First-principles data

With r²SCAN, we obtain for BaSr2Ga3 in No. 2 a mean interatomic distance between strontium and its 6 nearest neighbouring atoms of 3.375 Å.

Calculations on Sr2Hf3S8 in No. 12 with r²SCAN yield a mean interatomic distance between strontium and its 6 nearest neighbouring atoms of 2.973 Å.